Calculated properties

| crystal | symmetry | case | theory | remark | result |
|---|---|---|---|---|---|
| Y2OS2(001) | P21/c, #14 | 10.1-Å-thick slab | GAM | - | ionization energy 6.06 eV |
| Sr2Pt6BSb | R-3m, #166 | - | DFT-r2SCAN | - | density of states within about 0.4 eV of the Fermi level 0.307 states/eV per atom |
| Sc6Sb5Se | C2/m | (010) surface, 18.3 Å film | DFT-HSE06 | doubtful: it includes the strain energy of another functional's geometry | surface energy 1.12 J/m2 |
| Sc2Co3In | P63/mmc, #194 | - | DFT-r2SCAN | - | density of states within about 0.4 eV of the Fermi level 0.629 states/eV per atom; spin polarisation near the Fermi level -21.48 %; largest spin moment on one atom 1.776 μB |
| La2PtAl(11-20) | R3m, #160 | 6.8-Å-thick slab | DFT-HSE06 | - | density of states within about 0.2 eV of the Fermi level 0.726 states/eV per atom |
| ZrMo2O8 | C2/c, #15 | W_Mo defect, 1 out of 8 | DFT-r2SCAN | doubtful | substitution energy -0.75 eV |
| In2S5 | C2/m | - | HSE06+D3 | - | mean distance from S to its 3 nearest neighbours 2.468 Å |
| CuO | P42/mmc, #131 | Pd_Cu defect, doped with 25% palladium | DFT (LDA) | - | density of states within about 0.4 eV of the Fermi level 0.560 states/eV per atom |